First-principles data

Compound	Space group	Theory	Remark	ΔE_mix vs. Fm-3m NaH and Fm-3m LiH [meV atom⁻¹]
ordered Na0.5Li0.5H	P4/mmm	r2SCAN meta-GGA	doubtful: the cell and its end members may not have kept one structure	58.66